Calculated properties

When Ru2B3 (ruthenium boride) [P6_3/mmc] is calculated with BEEF-vdW, the N(E) within ~0.4 eV of EF is 0.210 states/eV per atom. When intermetallic MgMnRh2 [P4/mmm] is calculated with DFT (PBEsol), the length of lattice vector a is 4.281 Å and the lattice parameter c is 2.991 Å. We ran DFT (PBEsol) on the (110) surface of Nb4VC5 (niobium vanadium carbide) [C2/m] (t_film = 11.8 Å) and found that its electron work function is 3.64 eV. We ran r2SCAN+rVV10 on Co substituting for Ca in cubic CaSiO3 perovskite [Pm-3m] (25% Co) and found that its total spin magnetic moment of the cell is 3 Bohr magnetons.